DFT results

## SrIrIn4 (Cmcm)
DFT-r2SCAN results
number of 5d electrons per iridium atom in filled states: 8.2
iridium 5d band centre (filled states only, Fermi level at zero): -2.27 eV
number of 5s electrons per indium atom in filled states: 1.2
indium 5s band centre (filled states only, Fermi level at zero): -5.40 eV
number of 5p electrons per indium atom in filled states: 2.1
indium 5p band centre (filled states only, Fermi level at zero): -2.86 eV

## Y2Cu3AuGe4 (P-4m2)
DFT-r2SCAN results
number of 4d electrons per yttrium atom in filled states: 2.2
yttrium 4d band centre (filled states only, Fermi level at zero): -2.79 eV
number of 3d electrons per copper atom in filled states: 9.7
copper 3d band centre (filled states only, Fermi level at zero): -3.69 eV
number of 5d electrons per gold atom in filled states: 9.6
gold 5d band centre (filled states only, Fermi level at zero): -5.60 eV